Simulation summary

Na₂CeCu₂S₄ in C2/m, no. 12 was studied in r²SCAN shifted to the HSE06 gap, where its index of refraction at 589 nm for light polarized perpendicular to the ab-plane equals 2.71, its refractive index n along [010] at λ = 589 nm equals 2.87 and its real part of the refractive index for E ∥ a at 589 nm equals 3.61. Within r²SCAN+rVV10 shifted to the HSE06 gap, CsRb₂AlBi₂ in Ibam, no. 72 is found to have a real part of the refractive index for E ∥ a at 589 nm of 3.10, a refractive index n along [010] at λ = 589 nm of 2.97 and a refractive index along the c axis at 589 nm of 3.49. Within r²SCAN shifted to the HSE06 gap, LiIrF₅ in C2/c, no. 15 is found to have an index of refraction at 589 nm along a principal axis tilted 3° from a of 1.74, a refractive index n along [010] at λ = 589 nm of 1.74 and a RI at 589 nm (close to the ab-plane normal) of 1.77. Tl₃InAt₄ in I4/mmm, no. 139 was studied in r²SCAN shifted to the HSE06 gap + spin-orbit coupling, where its index of refraction at 589 nm for light polarized perpendicular to the c-axis equals 3.78 and its refractive index along the c axis at 589 nm equals 3.80. Within r²SCAN+rVV10 shifted to the HSE06 gap, BaOs₂F₁₂ in P-1, no. 2 is found to have a n(589 nm) at 47° from the b axis of 1.68, an index of refraction at 589 nm along a principal axis tilted 16° from a of 1.70 and a n (λ = 589 nm, E at 35° to c) of 1.71. TaNbS₄ in Pm, no. 6 was studied in r²SCAN+rVV10 shifted to the HSE06 gap, where its RI at 589 nm (close to the ab-plane normal) equals 2.47, its index of refraction at 589 nm along a principal axis tilted 3° from a equals 2.89 and its refractive index n along [010] at λ = 589 nm equals 3.12. Within r²SCAN shifted to the HSE06 gap, Li₆Nb₂O₇ in P-1, no. 2 is found to have a n(589 nm) at 39° from the b axis of 1.97, a n (λ = 589 nm, E at 56° to c) of 2.09 and an index of refraction at 589 nm along a principal axis tilted 39° from a of 2.53. Within r²SCAN+rVV10 shifted to the HSE06 gap, Cs₂MgI₃Br in Immm, no. 71 is found to have a real part of the refractive index for E ∥ a at 589 nm of 1.87, a refractive index n along [010] at λ = 589 nm of 1.91 and a refractive index along the c axis at 589 nm of 1.91. CsK₂MoS₄ in Fmm2, no. 42 was studied in r²SCAN+rVV10 shifted to the HSE06 gap, where its real part of the refractive index for E ∥ a at 589 nm equals 2.26, its refractive index n along [010] at λ = 589 nm equals 2.32 and its refractive index along the c axis at 589 nm equals 2.39. C10H21NO7 in P21 was studied in r²SCAN+rVV10 shifted to the HSE06 gap, where its index of refraction at 589 nm along a principal axis tilted 38° from a equals 1.54, its n (λ = 589 nm, E at 38° to c) equals 1.59 and its refractive index n along [010] at λ = 589 nm equals 1.60. Within r²SCAN+rVV10 shifted to the HSE06 gap, CsNaAg₂Se₂ in P-3m1, no. 164 is found to have an index of refraction at 589 nm for light polarized perpendicular to the c-axis of 2.86 and a refractive index along the c axis at 589 nm of 2.47. La4VOSe6 in P63mc was studied in r²SCAN shifted to the HSE06 gap, where its index of refraction at 589 nm for light polarized perpendicular to the c-axis equals 2.75 and its refractive index along the c axis at 589 nm equals 2.82. Within r²SCAN+rVV10 shifted to the HSE06 gap, C₁₀H₁₅CaNO₉P₂ in P-1, no. 2 is found to have a n(589 nm) at 23° from the b axis of 1.56, an index of refraction at 589 nm along a principal axis tilted 33° from a of 1.71 and a n (λ = 589 nm, E at 34° to c) of 1.78. HgZn2NpO6 in P-1 was studied in r²SCAN shifted to the HSE06 gap, where its RI at 589 nm (close to the ab-plane normal) equals 1.99, its index of refraction at 589 nm along a principal axis tilted 50° from a equals 2.10 and its n(589 nm) at 33° from the b axis equals 2.22. RbK3Mg2Ge2 in Pm was studied in r²SCAN shifted to the HSE06 gap, where its index of refraction at 589 nm along a principal axis tilted 25° from a equals 2.73, its n (λ = 589 nm, E at 39° to c) equals 4.22 and its refractive index n along [010] at λ = 589 nm equals 3.83. NaAlBr4 in Pnma was studied in r²SCAN+rVV10 shifted to the HSE06 gap, where its real part of the refractive index for E ∥ a at 589 nm equals 1.76, its refractive index n along [010] at λ = 589 nm equals 1.75 and its refractive index along the c axis at 589 nm equals 1.75. GeSi in P-6m2, no. 187 was studied in r²SCAN shifted to the HSE06 gap, where its index of refraction at 589 nm for light polarized perpendicular to the c-axis equals 3.96 and its refractive index along the c axis at 589 nm equals 4.25. Within r²SCAN+U shifted to the HSE06 gap, KNiIrF6 in Imma is found to have a real part of the refractive index for E ∥ a at 589 nm of 1.63, a refractive index n along [010] at λ = 589 nm of 1.59 and a refractive index along the c axis at 589 nm of 1.57. SrCu2O2 in I41/amd was studied in r²SCAN shifted to the HSE06 gap, where its index of refraction at 589 nm for light polarized perpendicular to the c-axis equals 2.38 and its refractive index along the c axis at 589 nm equals 2.30. SrSn(PO₄)₂ in C2/m, no. 12 was studied in r²SCAN shifted to the HSE06 gap, where its refractive index n along [010] at λ = 589 nm equals 1.64, its index of refraction at 589 nm along a principal axis tilted 14° from a equals 1.65 and its n (λ = 589 nm, E at 10° to c) equals 1.69. Within r²SCAN shifted to the HSE06 gap, KMoSbO6 in Ima2 is found to have a real part of the refractive index for E ∥ a at 589 nm of 2.00, a refractive index n along [010] at λ = 589 nm of 2.04 and a refractive index along the c axis at 589 nm of 1.99. PbGa₂S₄ in Fddd, no. 70 was studied in r²SCAN shifted to the HSE06 gap + spin-orbit coupling, where its real part of the refractive index for E ∥ a at 589 nm equals 2.77, its refractive index n along [010] at λ = 589 nm equals 2.89 and its refractive index along the c axis at 589 nm equals 2.79. Cm₂MoN₄ in Fddd, no. 70 was studied in r²SCAN shifted to the HSE06 gap, where its real part of the refractive index for E ∥ a at 589 nm equals 3.13, its refractive index n along [010] at λ = 589 nm equals 3.14 and its refractive index along the c axis at 589 nm equals 3.02. Within r²SCAN+rVV10 shifted to the HSE06 gap, Ba3LaBiS6 in R-3c is found to have an index of refraction at 589 nm for light polarized perpendicular to the c-axis of 2.60 and a refractive index along the c axis at 589 nm of 2.74. Within r²SCAN+rVV10 shifted to the HSE06 gap, CdAlBiTe in R3m, no. 160 is found to have an index of refraction at 589 nm for light polarized perpendicular to the c-axis of 3.67 and a refractive index along the c axis at 589 nm of 4.05. Na₂ZnSnO₄ in P2/m, no. 10 was studied in r²SCAN shifted to the HSE06 gap, where its RI at 589 nm (close to the ab-plane normal) equals 1.80, its refractive index n along [010] at λ = 589 nm equals 1.87 and its index of refraction at 589 nm along a principal axis tilted 6° from a equals 1.88. Cu₂AuF₆ in C2/c, no. 15 was studied in r²SCAN shifted to the HSE06 gap, where its n (λ = 589 nm, E at 4° to c) equals 1.61, its RI at 589 nm (almost normal to the bc plane) equals 2.04 and its refractive index n along [010] at λ = 589 nm equals 2.04. Within r²SCAN+rVV10 shifted to the HSE06 gap, Tl₄YNp₃S₈ in R-3m, no. 166 is found to have an index of refraction at 589 nm for light polarized perpendicular to the c-axis of 3.71 and a refractive index along the c axis at 589 nm of 2.87. Within r²SCAN+rVV10 shifted to the HSE06 gap, Rb2YInCl6 in P21/c is found to have an index of refraction at 589 nm along a principal axis tilted 8° from a of 1.80, a RI at 589 nm (close to the ab-plane normal) of 1.81 and a refractive index n along [010] at λ = 589 nm of 1.81. SrTcN₃ in C2/c, no. 15 was studied in r²SCAN shifted to the HSE06 gap, where its index of refraction at 589 nm along a principal axis tilted 5° from a equals 2.86, its refractive index n along [010] at λ = 589 nm equals 2.87 and its RI at 589 nm (close to the ab-plane normal) equals 3.18. NaPmMgBr6 in P-31c was studied in r²SCAN+rVV10 shifted to the HSE06 gap, where its index of refraction at 589 nm for light polarized perpendicular to the c-axis equals 1.88 and its refractive index along the c axis at 589 nm equals 1.84. Cs2HgBr2F2 in I4/mmm was studied in r²SCAN+rVV10 shifted to the HSE06 gap, where its index of refraction at 589 nm for light polarized perpendicular to the c-axis equals 1.75 and its refractive index along the c axis at 589 nm equals 1.93.